orthorhombic SrCu2O3 (strontium copper oxide) (space group Cmmm) / optB86b-vdW / density of states within about 0.4 eV of the Fermi energy: 0.305 states/eV per atom
hexagonal intermetallic AlYZn4 (space group P6/mmm) / DFT (r2SCAN) / volume: 17.3 A^3/atom
rhombohedral CuInAl3GaO8 (space group R3m), -1% biaxial strain in the (0001) plane / mBEEF / calculated minimum direct band gap: 0.263 eV
cubic YNbO4 (yttrium niobium oxide) (space group F-43m) / hybrid DFT (HSE06) / ΔH_f: -3.16 eV/atom